DFT results

| Compound | Symmetry | Case | Functional | Result |
|---|---|---|---|---|
| orthorhombic LaEuPd6Au4 | Immm, #71 | - | GGA-PBEsol | longitudinal speed of sound in a polycrystal 4.109 km/s; transverse speed of sound in a polycrystal 2.106 km/s; elastic Debye temperature 264.0 K |
| tetragonal Cs2SeF2Cl4 | I4/mmm, #139 | - | DFT-LDA | volume 24.1 Å³/atom |
| tetragonal Cd2ZnS2Te | I-4m2, #119 | - | r2SCAN+rVV10 | volume 25.8 Å³/atom |
| rhombohedral BaSrPtSi | R3m, #160 | - | r²SCAN | volume 34.9 Å³/atom |
| tetragonal Na4H3F | I4/mmm, #139 | - | r²SCAN | lowest optical phonon at the zone centre (negative if imaginary) 148.3 cm⁻¹ |
| monoclinic SnGe3Se2STe | Pm, #6 | - | r2SCAN+rVV10 | mean distance from Se to its 3 nearest neighbours 2.574 Å; mean distance from S to its 3 nearest neighbours 2.534 Å |
| trigonal In3AlAs2Sb2 | P3m1, #156 | uniaxial [0001] strain of -1% | GGA-PBEsol | lowest optical phonon at the zone centre (negative if imaginary) 24.81 cm⁻¹ |
| orthorhombic Sc4InN5 | Immm, #71 | - | PBE0 | calculated band gap 2.35 eV |